First-principles data

clean Si(100) surface with the p(2×2) buckled-dimer reconstruction, one impact of a neutral 25 eV Xe atom, 0 K slab, normal-incidence trajectory whose line lies 1.79 Å from one Si at the top and 0.84 Å from another Si 1.4 Å under the top | r²SCAN molecular dynamics (remark: one trajectory, not a mean) | greatest depth of the Xe (below the host's highest atom, negative above it) 2.75 Å | closest approach of the projectile to any Si atom 2.25 Å | greatest recoil energy of any of the slab's Si atoms 2.71 eV
Mo(110), with half a layer of O in threefold hollows (2×1), one impact of a neutral 25 eV Xe atom, incident along the normal, on a line that passes 0.97 Å from Mo 0.1 Å below the top and 1.70 Å from Mo at the top, slab at 0 K | r²SCAN molecular dynamics (remark: one trajectory, not a mean) | greatest depth of the Xe (below the host's highest atom, negative above it) -1.00 Å | closest approach of the projectile to any Mo atom 1.96 Å | closest approach of the projectile to any O atom 2.66 Å | greatest recoil energy of any of the slab's Mo atoms 9.67 eV | greatest recoil energy of any of the slab's O atoms 0.35 eV